Crystal, Symmetry, Functional, Magnetic moment [μB/atom]
Ta2VO6(AsO4), Cm, r2SCAN, 0.00
Tl6MgI10, P-31c, r²SCAN+rVV10, 0.00
MgV2O4, P2_1/c, PBE+U, 0.00
Rb2MnSe2, Ibam, r²SCAN+rVV10, 0.00
KPtAs, P-6m2, r2SCAN, 0.00
LiAl(CO3)2, P-31c, r2SCAN, 0.00
NiPoF6, R-3, r²SCAN+U, 0.00
Th3GaN, Pm-3m, r2SCAN, 0.00